| crystal | space group | system | method | remark | result |
|---|---|---|---|---|---|
| the reaction cyclo[CH(SiI2)CHCHCHCH]* → (Cp)* + SiI2* on Si-terminated ZrSi2(021) (axes c < a < b) | - | - | RPBE//rev-vdW-DF2 | not checked against measurements | energy of reaction with all species adsorbed separately -0.83 eV |
| gas-phase ligand exchange Rh(hfac)(CO)2 + Si2H6 → RhH(CO)2 + CF3C(O)CHC(CF3)OSiH2SiH3 | - | hfac: hexafluoroacetylacetonate | PBE0-D3(BJ)//ωB97X-D3(BJ) | not checked against measurements | enthalpy of the singlet transition state for step 1 of 2 relative to the separated reactants at 298 K 49.8 kJ/mol |
| hexagonal La<sub>2</sub>O<sub>3</sub> | P-3m1 | substitutional Mn impurity at the La site, charge 0, spin 2, about C1 symmetry, nucleus: O with 1 Mn at 1.89 Å and 3 La at 2.41 to 2.53 Å, 1.89 Å from the atom with the most spin, mean of 2 alike | r2SCAN on HSE06 geometries | in a test radical the isotropic part was over 25% off the all-electron value | isotropic ¹⁷O hyperfine constant A<sub>iso</sub> -1.97 MHz; anisotropic part b of the ¹⁷O hyperfine interaction (A∥ = a<sub>iso</sub> + 2b) 2.42 MHz |
| SiCl<sub>3</sub>F on Si/Ti-terminated Ti<sub>5</sub>Si<sub>3</sub>(0001) | - | - | optB88-vdW//rev-vdW-DF2 | the same calculation in rev-vdW-DF2 missed its lab check on binding energies; the program warned about an electronic state | harmonic-oscillator adsorption free energy at 10 Pa, 200 °C -1.11 eV; harmonic-oscillator adsorption free energy at 10 Pa, 300 °C -0.85 eV; harmonic-oscillator adsorption free energy at 10 Pa, 400 °C -0.61 eV |
| the second transition state in the aqueous cleavage of the Ti-N bond of Ti(OOH)(OH)2-NHTi(OH)3 (a cluster model of titanium nitride in peroxide) by F⁻ | - | 3 further explicit waters, etchant at 1 mol/L, a path on which the metal first binds the new group; at this point: Ti-N breaks | B3LYP-D4/C-PCM | - | imaginary frequency magnitude 84 1/cm |
| InP (indium phosphide) | F-43m | primary knock-on indium atom, primary knock-on atom with 4 bonds to P, given 17.2 eV of kinetic energy along [-1 -0.72 0.65], 11° from head-on with a bonded neighbor, aimed 0.5 Å wide of the P atom 2.5 Å ahead, one 144-atom simulation at 0 K | HSE06 on r2SCAN geometries | not checked against measurements | stored energy of the relaxed damage 6.10 eV |
| amorphous GaZnO_x (Ga/Zn = 1/1) | - | O atom (bonded to 1 Ga and 3 Zn; 2.89 Å from the defect) at interstitial H (charge -1; as H on metal; nearest metals Zn at 1.6 Å, Zn at 2.0 Å, Zn at 3.2 Å, Ga at 3.2 Å and Zn at 3.5 Å) | LAK on r2SCAN geometries | such values missed their lab check; a learned potential made the glass; usually not the lowest form at this charge; the sign means little, as η is near 1 | nuclear quadrupole coupling constant C_Q of ¹⁷O -2.31 MHz |
| the gas-phase ligand exchange Co(acac)2 + SiH(CH3)3 → CoH(acac) + Si(CH3)3(OC(CH3)(CHC(CH3)(O))) | - | acac: acetylacetonate | transition-state theory with Eckart tunneling on ωB97M-V//ωB97X-D3(BJ) | not checked against measurements | log10(k<sub>∞</sub>/k<sub>coll</sub>) at 100 °C -18.1; log10(k<sub>∞</sub>/k<sub>coll</sub>) at 200 °C -15.6; log10(k<sub>∞</sub>/k<sub>coll</sub>) at 300 °C -13.9; log10(k<sub>∞</sub>/k<sub>coll</sub>) at 400 °C -12.7 |
| Si on C's site near the interface of Al2O3 on 4H-SiC(0001) | - | 0.5 Å into the 4H-SiC from interface 2, the C face, (000-1), of 4H-SiC against Al2O3, at a site bonded to 1 O + 3 Si | r2SCAN meta-GGA | one site in one model; not converged with the cell's size; the same calculation in HSE06 missed its lab check | E(+1/0) − E<sub>V</sub> in terms of the 4H-SiC valence band edge 0.31 eV |
| SiH<sub>3</sub>CH<sub>3</sub>(ads) on C54-TiSi<sub>2</sub>(111) (Si-term., 8.8 Br/nm² preadsorbed) | - | simulation cell of 1.36 nm² in the surface plane | optB88-vdW//rev-vdW-DF2 | the same calculation in rev-vdW-DF2 missed its lab check on clean surfaces; the surface itself rearranges; an adsorbed state may be short-lived; the layer has a lower arrangement that the search missed; the search may have missed a lower arrangement of the layer; may include a further rebuilding of the surface; the layer is metastable; it binds differently on the clean surface | coverage-induced change in adsorption energy from the clean surface (positive if weaker) 0.06 eV |
| amorphous mixed oxide of indium, gallium and zinc in the atomic proportions 2:1:3 | - | Zn atom (bonded to 4 O; 2.85 Å from the defect) at interstitial H (charge -1; as a hydroxyl; nearest metals In at 2.5 Å, In at 2.5 Å, Zn at 2.9 Å, In at 2.9 Å and Zn at 3.0 Å) | LAK on r2SCAN geometries | such values missed their lab check; a learned potential made the glass; metals trap two of the electrons, and in HSE06 such forms are almost never as stable as charge +1; includes a lasting rearrangement of the glass | electric quadrupole interaction constant C_Q(⁶⁷Zn) 41.7 MHz |
| theta-Al<sub>2</sub>O<sub>3</sub> | - | substitutional Mg impurity at the Al site adjacent to an O vacancy, charge 0, spin 1/2, on the O site with 3 Al at a mean 1.83 Å and the Al site with 6 O at a mean 1.93 Å, about C1 symmetry, nucleus: O with 3 Al at 1.74 to 1.89 Å, 1.74 Å from the atom with the most spin, the higher in isotropic coupling's size of 2 such | DD-PBE0 on HSE06 geometries | this charge is never the stable one | isotropic ¹⁷O hyperfine constant A<sub>iso</sub> -33.2 MHz; anisotropic part b of the ¹⁷O hyperfine interaction (A∥ = a<sub>iso</sub> + 2b) -6.55 MHz; C<sub>Q</sub>(¹⁷O) 4.04 MHz; Voronoi atomic spin population ρ 0.041 electrons |
| amorphous mixed oxide of indium, gallium and zinc in the atomic proportions 10:1:1 | - | In atom (bonded to 5 O; 3.15 Å from the defect) at an O vacancy holding two H (charge 0; as two H on metals; the missing O was bonded to 2 In and 1 Ga; nearest metals In at 1.8 Å, In at 2.1 Å, Ga at 2.9 Å, In at 3.2 Å and In at 3.5 Å) | LAK on r2SCAN geometries | such values missed their lab check, which had only other elements; a learned potential made the glass | QCC C_Q for In-115 -247 MHz |
| a-AlF<sub>3</sub> | - | ligand transfer F* + BCl3 → Cl* + BFCl2, which hands Cl to a top Al atom (originally bonded to 5 F), lateral cell area of 1.39 nm² | HSE06-D3(BJ)//r2SCAN+rVV10 | not checked against measurements; one site of one small amorphous model | energy of adsorption before the reaction step (negative if bound) -0.68 eV; ΔE (separated reactants → separated products) -0.31 eV; reaction energy before product desorption, relative to the separated reactants -0.92 eV; energy of the desorbed gaseous product relative to its adsorbed state 0.61 eV |
| polar orthorhombic (Pca21) HfO<sub>2</sub> with Sc on 6.25% of the cation sites and V on 6.25% of the cation sites | - | stress-free, single Hf<sub>28</sub>Sc<sub>2</sub>V<sub>2</sub>O<sub>64</sub> special quasirandom structure, collective polarization reversal through the nonpolar tetragonal intermediate | r2SCAN meta-GGA | the same calculation in r2SCAN+rVV10 missed its lab check; the tetragonal structure is distorted; real films switch at far lower fields | forward-switching intrinsic E<sub>c</sub>, from the steepest gradient of the energy–polarization path 11.4 MV/cm; intrinsic coercive field from max. dE/dP along the path, backward switching 10.6 MV/cm |
| MoC (molybdenum carbide) | P-6m2 | vacancy-mediated K diffusion, substitutional on the Mo site, paired with V_Mo | RPBE on r2SCAN geometries | not checked against measurements; the host rearranges differently round the pair and the lone vacancy | binding energy of the solute–vacancy pair (positive values mean binding) 3.17 eV |
| bare Cu(111) facet | - | reaction NMe2* → MeN=CH2* + H* (ligand's decomposition on a metal; following HNMe2 → NMe2* + H), 0.88 nm² slab cell | r2SCAN+rVV10 | - | transition-state interatomic distance of the C–H bond broken in the reaction 1.54 angstrom; lower bound on the imaginary frequency of the transition state 981 1/cm |
| OH/H-terminated GaAs(110) (OH on every top Ga, H on every top As) | - | etch step *Ga + *OH + HCl(g) → *Ga-Cl + H2O(g) (HCl turning OH into H2O), lateral cell area of 1.35 nm² | transition-state theory on HSE06-D3(BJ)//r2SCAN+rVV10 | not checked against measurements; a higher saddle may lie on the way; the saddle covers only a later part of the step; the surface is metastable, as it has a lower form | log10 of the rate constant of crossing the barrier in s⁻¹ from the start of the path, 25 °C 10.8; log10 of the rate constant of crossing the barrier in s⁻¹ from the start of the path, 250 °C 11.6; log10 of the rate constant of crossing the barrier in s⁻¹ from the start of the path, 600 °C 12.1 |
| pre-reactive complex for gas-phase ligand exchange between Al(C<sub>2</sub>H<sub>5</sub>)F<sub>2</sub> and Zn(C<sub>2</sub>H<sub>5</sub>)<sub>2</sub> to form Al(C<sub>2</sub>H<sub>5</sub>)<sub>2</sub>F and Zn(C<sub>2</sub>H<sub>5</sub>)F | - | in the singlet electronic state | ωB97X-D3(BJ) | - | d(Zn–F) for the bond formed by the reaction 2.30 angstrom; Mayer bond order of the Zn–F bond formed in the reaction 0.17 |
| 3C-SiC | - | substitutional Zn impurity at the Si site, 3C polytype, charge +1, spin 3/2, about Td symmetry, nucleus: Si with 4 C at 1.88 to 1.89 Å, 3.59 Å from the atom with the most spin, mean of 6 alike | HSE06 hybrid DFT | the isotropic part lacks core polarization | isotropic hyperfine constant a(²⁹Si) 0.61 MHz; anisotropic part b of the silicon-29 hyperfine interaction (where A∥ = a + 2b) -0.12 MHz |
| Ge<sub>4</sub>Se<sub>3</sub>S | P-1 | substitutional Ba impurity at the Ge site, ordered alloy, Wyckoff position 2i with 1 S and 2 Se neighbors at an average distance of 2.53 Å | r2SCAN+rVV10 | - | QTAIM charge of the Ba atom with the defect in the 0 charge state 1.40 e |
| H interstitial in amorphous In-La-O (In:La = 5:1) | - | q = -1, O–H group with O–In = 2.12, 2.28 Å, O–La = 2.70 Å, H···O = 1.89 Å to the next O | r2SCAN meta-GGA | a learned potential made the glass; this method's wavenumbers just missed their lab check | harmonic O–H stretch wavenumber 3504 1/cm; O–H bond length 0.975 angstrom; Bader net charge on hydrogen 0.56 e |
| Re_3 cluster on the clean Ta-terminated θ-TaN(0001) surface | - | lowest-energy flat-lying configuration | DFT (PBEsol) | - | smallest Re-Re separation within the cluster 2.42 angstrom; shortest interatomic distance to Ta in the surface 2.48 angstrom; Q<sub>Bader</sub> of the cluster -1.81 e; total Hirshfeld spin moment of the cluster 0.0 Bohr magnetons; cluster–support adhesion energy, E<sub>adh</sub> (gas-phase cluster fixed in the adsorbed geometry as reference, positive for binding) 16.55 eV |
| α-GaN | - | substitutional Ca impurity at the Ga site adjacent to an interstitial F atom, charge -2, Cs symmetry, local vibrational mode: the highest of 8 found about its light atoms, mostly of atoms other than the defect's F | PBEsol at r2SCAN's lattice | further local modes may be missing | harmonic frequency ω 793 1/cm |